Within PBEsol ΔSCF on r2SCAN+rVV10 geometries, a Si atom (bonded to 4 O) of intact adsorbed Si(OEt)4 on Mo(110), with half a layer of O in threefold hollows (2×1) (coverage 0.89 per nm²) (remark: its lab check passed, but had no case like this; at best metastable, as a reacted form is lower) is found to have a Si 2p3/2 BE (vs. EF, one-point calibration to experiment) of 102.76 eV. Within PBEsol on HSE06 geometries, a Zn–F defect pair (Zn_Ga–F_O) in monoclinic gallium(III) oxide (charge +1, spin 1/2, on the Ga site with 4 O at a mean 1.84 Å and the O site with 3 Ga at a mean 1.91 Å, about C1 symmetry, nucleus: F with 1 Zn at 2.02 Å and 2 Ga at 2.07 to 2.10 Å, part of the defect, 3.1 Å from the atom with the most spin) is found to have an atomic spin population (Voronoi partitioning) of 0.001 electrons. Within harmonic transition-state theory on RPBE//rev-vdW-DF2, the decomposition of surface-bound HCOOH to surface-bound HCOO and H on Rh(111) with 3.0 coadsorbed PF3 per nm² (cell cross-section 1.01 nm^2) is found to have a log10 of the rate constant of the forward reaction in s⁻¹ at 200 °C of 8.9, a log10 of the rate constant of the forward reaction in s⁻¹ at 300 °C of 9.7, a log10 of the rate constant of the forward reaction in s⁻¹ at 400 °C of 10.2 and a base-10 logarithm of the per-site reverse rate constant in s⁻¹ at 300 °C and unit coverages of 6.2. Within r2SCAN ΔSCF on r2SCAN+rVV10 geometries, a C atom (in C9H24HfN3; bonded to 3 H and N; one of 3 alike) of the adsorbed product of the step Ge-H* + Hf(NEtMe)4 → Ge-Hf(NEtMe)3* + HNEtMe on dimerized Ge(100) (2×1) with a monolayer of H, one on each dimer atom (surface coverage 0.78 nm⁻²) (remark: not checked against measurements; the product may have lower forms) is found to have a C 1s CLS referenced to C bonded to 3 H and N in free Hf(NMeEt)4, average of 4 like atoms of -0.63 eV, an initial-state contribution to the C 1s core-level binding-energy shift relative to C bonded to 3 H and N in gaseous Hf(NEtMe)4, averaged over 4 such atoms of 0.99 eV and a ΔEFS for C 1s relative to C bonded to 3 H and N in gaseous Hf(NEtMe)4, mean of 4 such atoms of -1.62 eV. the gas-phase ligand exchange Rh(acac)(cod) + Al(CH3)2Cl → Rh(cod)Cl + Al(acac)(CH3)2 (acac: acetylacetonate, cod: 1,5-cyclooctadiene) was studied in ωB97X-D3(BJ), where its entropy of the singlet transition state for step 1 of 2 relative to the separated reactants at 298 K and 1 bar equals -213.1 J/(mol K) and its vibrational zero-point term in H(TS) − H(separated reactants) for elementary step 1 of 2 along the singlet route equals 5.4 kJ mol⁻¹. Within PBE0-D3(BJ)//ωB97X-D3(BJ), the gas-phase protolysis BCl3 + CH3SH → BCl2SCH3 + HCl (remark: the same calculation in ωB97M-V missed its lab check on activation energies) is found to have a ΔH‡ (298 K, singlet path, vs. separated reactants) of 44.2 kJ mol⁻¹. Within r2SCAN, B diffusing interstitially in ZrN (zirconium nitride) (Fm-3m) (in its equilibrium configuration B kicks out a host N atom and occupies its site) (remark: not checked against measurements) is found to have an Em (3D diffusion, without ZPE) of 2.68 eV and a zero-point-corrected energy barrier to three-dimensional migration of 2.65 eV. An In atom (bonded to 5 O and 1 H; to 6 O without the defect; 2.13 Å from the defect) at an O vacancy holding one H (charge +1; as H on metal; the missing O was bonded to 3 In and 1 Zn; nearest metals In at 1.9 Å, In at 2.3 Å, In at 2.3 Å, Zn at 2.7 Å and In at 3.3 Å) in a-In-Zn-O (cation ratio In:Zn = 2:1) was studied in LAK on r2SCAN geometries (remark: such values missed their lab check, which had only other elements; a learned potential made the glass), where its ¹¹⁵In C_Q equals -236 MHz.